DFT results

With HSE06 ΔSCF on r2SCAN geometries, we obtain for a nearest-neighbor N_{Si}–Sn_{Si} pair in silicon (charge -1, atom: Si with 1 N at 1.84 Å and 3 Si at 2.36 to 2.43 Å, 1.8 Å from the defect) (remark: such values missed their lab check; one k-point can split like atoms by about 0.3 eV; the frozen core may make Si's shifts 10 to 20% too large) a Si 2p XPS chemical shift relative to the defect-free host of 0.66 eV.
Calculations on an O atom (bonded to 2 Ga and 1 Zn at 1.82 to 1.90 Å) in amorphous Ga-Zn oxide (Ga:Zn = 5:1) (defect-free, quenched sample 1) with r2SCAN meta-GGA (remark: such values missed their lab check; a learned potential made the glass) yield an electric quadrupole coupling constant C_Q of the O-17 nucleus of 6.01 MHz and an asymmetry parameter of the nuclear quadrupole interaction of 0.50.
Calculations on Mg-doped Ru(0001) (one substitutional Mg in the topmost layer) with rev-vdW-DF2 (remark: this method missed its lab check on pure metals) yield an E_f(Mg_Ru) with respect to solid Mg and Ru of -1.07 eV and a segregation energy relative to the equivalent site 4.2 Å below the surface (negative if this site is favored) of -1.73 eV.
With r2SCAN ΔSCF on r2SCAN+rVV10 geometries, we obtain for a C atom (bonded to 3 H and Si; one of 2 alike) of intact adsorbed SiMe2(NMe2)2 on bare RuAl(110) (coverage 1.00 per nm²) (remark: its lab check passed, but had no case like this; the hole is probably overscreened in this small cell) a C 1s core-electron binding energy (CEBE) from EF on a scale anchored to one measured line of 284.54 eV.
With r2SCAN ΔSCF on r2SCAN+rVV10 geometries, we obtain for a surface Al atom (bonded to 6 Ni and 2 Al, and to N of the adsorbate; 0.2 Å above the adsorbate-free surface's top heavy atom) beside intact adsorbed NH3 on bare NiAl (110) substrate (coverage 1.08 × 10¹⁴ cm⁻²) (remark: its lab check passed, but had no case like this) an Al 2p3/2 core-level shift with respect to the substrate line of 0.37 eV, an Al 2p3/2 initial-state shift vs. the substrate line of 0.45 eV and an Al 2p3/2 XPS shift due to final-state effects, measured from the substrate's own peak of -0.08 eV.
Calculations on an H on metal at an O vacancy holding one H (charge -1; with two electrons trapped on metals) in amorphous InGaZnO4 with a low mass density of 4.75 g cm⁻³ with LAK on r2SCAN geometries (remark: such values missed their lab check, which had only other elements; a learned potential made the glass; some sites may ionize in a larger cell; some sites aren't minima in HSE06; some sites include a lasting rearrangement of the glass; most sites are probably less stable than at charge +1) yield a ²H C_Q magnitude (mean of 24 sites) of 0.074 MHz, a ²H nuclear quadrupole coupling constant C_Q (absolute value, minimum over 24 sites) of 0.047 MHz, an upper end of the range of ²H C_Q magnitudes at 24 sites of 0.102 MHz, a variability (1 SD) in the magnitude of the ²H QCC (C_Q) across 24 sites of 0.014 MHz, a size of the quadrupole coupling C_Q of ²H (mean over the 5 sites where it's bonded to 1 Ga) of 0.078 MHz and a size of the quadrupole coupling C_Q of ²H (mean over the 6 sites where it's bonded to 1 Ga and 1 Zn) of 0.080 MHz.
Calculations on MoCl5 adsorbed on a full inhibitor layer of (dimethylamino)trimethylsilane (bound by SiMe3(NMe2) + H* → SiC3H9* + C2H7N; 2.5 per nm²), less one molecule per cell, on amorphous-like RuO2 layer on Ru(0001) with 3.8 surface OH per nm² (modelling Ru's native oxide) (lateral cell area: 1.57 nm²) with rev-vdW-DF2//r2SCAN+rVV10 (remark: not checked against measurements; includes a rearrangement of the surface; its electronic state is in doubt; one patch of a glass that a learned potential made) yield a molecular adsorption energy (negative if bound) of -1.54 eV.
Calculations on the reaction H2O* + Cl* → HCl* + OH* on Al-terminated Al3Ta(110) with harmonic transition-state theory on rev-vdW-DF2 (remark: this method missed its lab check on barriers; a lower minimum lies just before the saddle) yield a log10 k_fwd (s⁻¹ per site, unit coverages) at 200 °C of 8.3, a log10 k_fwd (s⁻¹ per site, unit coverages) at 300 °C of 8.9 and a log10 k_fwd (s⁻¹ per site, unit coverages) at 400 °C of 9.4.
Calculations on a nearest-neighbor V_{Ga}–H_{i} pair in gallium arsenide (charge 0, spin 1, about Cs symmetry, nucleus: As with 3 Ga at 2.44 to 2.47 Å, 3.68 Å from the atom with the most spin) with HSE06 hybrid DFT (remark: the ground state is unsure; the isotropic part lacks core polarization; in a test radical the isotropic part was over 25% off the all-electron value) yield an isotropic hyperfine coupling to arsenic-75 of 220 MHz and a ⁷⁵As anisotropic HFCC (A∥ − A_iso)/2 of 39.9 MHz.
Calculations on an O vacancy with added 2 H near the interface of amorphous Al2O3 on amorphous InGaZnO4 (6.6 Å into the amorphous InGaZnO4 from interface 2) with r2SCAN meta-GGA (remark: one site in one model; shallow levels aren't counted; the passivant doesn't stay bonded at the defect; a nearby site is lower; a lower state of another sort isn't counted) yield a stable charge state q for any EF in the a-InGaZnO4 gap of 4 e.
Calculations on a nearest-neighbor C_{Si}–V_{N} pair in β-silicon nitride in P6_3/m, hexagonal (charge -2, spin 1/2, on the N site with 3 Si at a mean 1.74 Å, about C1 symmetry, nucleus: C with 2 N at 1.45 to 1.47 Å and 1 Si at 1.97 Å, part of the defect and with the most spin) with PBEsol on HSE06 geometries yield an A_iso(¹³C) of 158 MHz, a b(¹³C) (where A∥ = a + 2b) of 64.7 MHz and a N↑ − N↓ in the atom's Voronoi cell of 0.618 electrons.
With LDA on r2SCAN+rVV10 geometries, we obtain for Al_Zr–V_O pair at the 180° (100) DW in polar o-phase ZrO2 (Pca2_1) (with the tetragonal pattern reversed and the polar layers in register, charge +1, defect at (0, 0, 0) and (0.25, -0.25, 0.25) of the non-polar parent's cell, 3-fold O site, one defect per 51 Å² of wall, wall moving with oxygen crossing the cation plane) (remark: not checked against measurements) an activation energy for motion of an equal area of pristine domain wall of 0.103 eV.
Calculations on a Cl atom (in Cl3H2HfO3Sn; bonded to Hf; accepting an H bond from O; one of 3 alike) of the adsorbed product of the step Sn-O-H* + HfCl4 → Sn-O-HfCl3* + HCl (earlier: SnCl4 binds at O-H and loses Cl as HCl, then H2O replaces the grafted group's Cl with OH, releasing HCl (three times)) on α-cristobalite SiO2(101) surface with 4.9 single silanol groups per nm² (coverage 0.61 × 10¹⁴ cm⁻²) with r2SCAN ΔSCF on r2SCAN+rVV10 geometries (remark: its lab check passed, but had no case like this; the product may have lower forms) yield an EB(Cl 2p3/2) (adsorbate-free surface E_vac = 0, calibrated to one experimental line) of 204.84 eV.
With optB88-vdW//PBE0-D3(BJ), we obtain for the gas-phase reaction BH3 → BH2 + H (remark: not checked against measurements) a ΔHr(T = 298 K) of 433.2 kJ mol⁻¹.
Calculations on the reaction Ru(EtCp)2 → C14H17Ru* + H* (by C-H scission, on the surface's metal atoms; Ru(EtCp)2 = bis(ethylcyclopentadienyl)ruthenium) at a full inhibitor layer of hexafluoroacetylacetone (enol) (bound by Hhfac → C5HO2F6* + ½ H2; 2.8 per nm²) on clean (100) surface of TiN (in-plane cell area 1.78 nm², pressure of the gas 10 Pa) with transition-state theory on r2SCAN+rVV10 (remark: not checked against measurements; from a constrained structure, not a true saddle; its electronic state is in doubt; the final products' energy is unknown; with estimated vibrations) yield a log10 of the net rate per site in s⁻¹ at 150 °C, ignoring competing reactions of -28.6, a log10 of the net rate per site in s⁻¹ at 250 °C, ignoring competing reactions of -23.3 and a log10 of the net rate per site in s⁻¹ at 350 °C, ignoring competing reactions of -19.7.
Calculations on a Si atom (in C3H9Si; bonded to 3 C, and to O of the surface) of the adsorbed product of the step O-H* + SiMe3(NMe2) → O-SiMe3* + HNMe2 on a-HfO2 with OH coverage of 6.7 nm⁻² (coverage 0.84 × 10¹⁴ cm⁻²) with r2SCAN on r2SCAN+rVV10 geometries (remark: one small patch, and a learned potential made the glass; the product may have lower forms) yield a Bader effective charge of silicon in the ground state of 2.90 e, a q_Bader(Si) with the core hole (hole charge included) of 2.23 e and an adsorbate Bader electron gain in the core-hole state (overstates charge transfer) of 0.24.